Simulation summary

PBEsol run on NiErO2 (space group R-3m, #166) (remark: not the ground state) finished: formation energy = -2.1 eV per atom
HSE06 run on Ta2AgNaN4 (space group P1, #1) finished: formation energy = -0.7 eV per atom
PBEsol run on Co2PtNb (space group Amm2, #38) finished: formation energy = -0.4 eV per atom
PBEsol run on CsMg2Be2As3 (space group Pmmm) finished: formation energy = -0.4 eV per atom